{"formula": "Br6SrTh", "sg": "Pmma", "xc": "r2SCAN+rVV10 shifted to the HSE06 gap", "real part of the refractive index for E ∥ a at 589 nm": 2.10, "refractive index along the b axis at 589 nm": 2.14, "index of refraction for c-polarized light (589 nm)": 2.07}
{"formula": "MgMn2O8V2", "sg": "Amm2", "xc": "r2SCAN+U shifted to the HSE06 gap", "real part of the refractive index for E ∥ a at 589 nm": 2.12, "refractive index along the b axis at 589 nm": 2.17, "index of refraction for c-polarized light (589 nm)": 2.22}
{"formula": "PbLu2F8", "sg": "C2/m", "xc": "r2SCAN shifted to the HSE06 gap + SOC", "refractive index at 589 nm approximately along c*": 1.69, "n(589 nm) at 9° from the a axis": 1.70, "refractive index along the b axis at 589 nm": 1.72}
{"formula": "FeCm2SbO7", "sg": "Imma", "xc": "r2SCAN+U shifted to the HSE06 gap", "real part of the refractive index for E ∥ a at 589 nm": 2.21, "refractive index along the b axis at 589 nm": 2.14, "index of refraction for c-polarized light (589 nm)": 2.16}
{"formula": "C17H17BrO5", "sg": "P2_1", "xc": "r2SCAN+rVV10 shifted to the HSE06 gap", "589 nm index of refraction with vibration direction approximately normal to (100)": 1.61, "refractive index along the b axis at 589 nm": 1.78, "n(589 nm) at 4° from c": 1.90}
{"formula": "F6GePt", "sg": "C2/m", "xc": "r2SCAN+rVV10 shifted to the HSE06 gap", "n(589 nm) at 53° from the a axis": 1.60, "refractive index along the b axis at 589 nm": 1.65, "n(589 nm) at 33° from c": 1.68}
{"formula": "K2P2Th", "sg": "P-3m1", "xc": "r2SCAN+rVV10 shifted to the HSE06 gap", "index of refraction at 589 nm for light polarized perpendicular to the c-axis": 4.22, "index of refraction for c-polarized light (589 nm)": 3.37}
{"formula": "FFeMoO4", "sg": "P4/nmm", "xc": "r2SCAN+U shifted to the HSE06 gap", "index of refraction at 589 nm for light polarized perpendicular to the c-axis": 2.19, "index of refraction for c-polarized light (589 nm)": 1.99}
{"formula": "KLu(C2O4)2·4H2O", "sg": "I4_1/a", "xc": "r2SCAN+rVV10 shifted to the HSE06 gap", "index of refraction at 589 nm for light polarized perpendicular to the c-axis": 1.58, "index of refraction for c-polarized light (589 nm)": 1.57}
{"formula": "Na3Ba2SrBiSb2", "sg": "Amm2", "xc": "r2SCAN+rVV10 shifted to the HSE06 gap", "real part of the refractive index for E ∥ a at 589 nm": 3.56, "refractive index along the b axis at 589 nm": 4.03, "index of refraction for c-polarized light (589 nm)": 3.96}
{"formula": "HfPd4Sb4Ti2", "sg": "I-42m", "xc": "r2SCAN shifted to the HSE06 gap", "index of refraction at 589 nm for light polarized perpendicular to the c-axis": 5.46, "index of refraction for c-polarized light (589 nm)": 4.71}
{"formula": "Mn2Ni3O24P6Ti", "sg": "P1", "xc": "r2SCAN+U shifted to the HSE06 gap", "index of refraction at 44° to the b-axis for a wavelength of 589 nm": 1.60, "n(589 nm) at 31° from the a axis": 2.13, "n(589 nm) at 34° from c": 2.33}
{"formula": "C38H30CuN4O4", "sg": "P-1", "xc": "r2SCAN+rVV10 shifted to the HSE06 gap", "index of refraction at 56° to the b-axis for a wavelength of 589 nm": 1.70, "n(589 nm) at 14° from the a axis": 2.02, "index of refraction at 37° to the b-axis for a wavelength of 589 nm": 2.27}
{"formula": "KGdMgSe3", "sg": "Cmcm", "xc": "r2SCAN+rVV10 shifted to the HSE06 gap", "real part of the refractive index for E ∥ a at 589 nm": 2.40, "refractive index along the b axis at 589 nm": 2.26, "index of refraction for c-polarized light (589 nm)": 2.35}
{"formula": "Ag6CuF8", "sg": "C2/m", "xc": "r2SCAN shifted to the HSE06 gap", "refractive index along the b axis at 589 nm": 1.87, "n(589 nm) at 13° from the a axis": 1.89, "n(589 nm) at 16° from c": 1.91}
{"formula": "VI2·2H2O", "sg": "P-1", "xc": "r2SCAN+U+rVV10 shifted to the HSE06 gap", "index of refraction at 22° to the b-axis for a wavelength of 589 nm": 1.80, "n(589 nm) at 35° from c": 1.94, "n(589 nm) at 46° from the a axis": 1.96}